Simulation summary

RPA@r2SCAN predicts that cubic ordered RhAl0.5Ga0.5 in Fm-3m, No. 225 ((1,1) superlattice) has a formation energy of -0.91 eV atom⁻¹.
DFT-r2SCAN predicts that tetragonal Cu2 In1 Zr3 in P4/mmm, No. 123 has a formation energy of -0.21 eV atom⁻¹.